Computed values

## a-InGaZnO₄ at a low density of 4.75 g/cm³, Zn atom (bonded to 4 O; 3.39 Å from the defect) at interstitial H (charge +1; as a hydroxyl; nearest metals Zn at 2.4 Å, Zn at 2.4 Å, Ga at 2.7 Å, In at 2.9 Å and Zn at 3.4 Å)
r²SCAN results
remark: not checked against measurements; a learned potential made the glass; without the cell's charged background, about 0.2 eV higher per unit of positive charge; with the core hole its sign may differ
initial-state Zn 1s binding-energy shift (relative to its element's mean in the defect-free film): 0.51 eV
initial-state Zn 1s binding-energy shift (relative to the same atom without the defect): 0.07 eV